{"compound": "MgCdZnHgS4", "space_group": "Pmm2", "method": "PBEsol", "density [g/cc]": 4.818, "average nearest-neighbor distance [Å]": 2.435, "a [Å]": 4.001, "b-axis length [Å]": 4.009, "unit cell dimension c [Å]": 11.41, "mean bond length between the S site and its 4 nearest neighbours [Å]": 2.461}
{"compound": "LiSeAsO", "space_group": "Cm", "method": "r2SCAN", "calculated band-gap energy [eV]": 1.03}
{"compound": "MoWCo4Ni2", "space_group": "Cmmm", "system": "+1.2% (010) biaxial strain", "method": "HSE06", "calculated band-gap energy [eV]": 0.00}
{"compound": "C4H6N6O3", "space_group": "C2/c", "system": "under 3 GPa", "method": "r²SCAN+D3(BJ)-ATM", "hole eff. mass (directional harmonic avg.) [m0]": 3.330}